r²SCAN run on MnPd5Sc2 (space group Pbam) finished: n(Sc 3d) per atom summed over filled states = 1.7, occupied Sc 3d band center relative to the Fermi level = -3.10 eV, n(Mn 3d) per atom summed over filled states = 5.4, occupied Mn 3d band center relative to the Fermi level = -3.55 eV, n(Pd 4d) per atom summed over filled states = 9.3, occupied Pd 4d band center relative to the Fermi level = -3.57 eV
r2SCAN+U run on Ba3NiOs2O9 (space group P-3m1) finished: n(O 2p) per atom summed over filled states = 5.1, barycentre of the filled part of the O 2p band referenced to the valence band edge E_v = -3.70 eV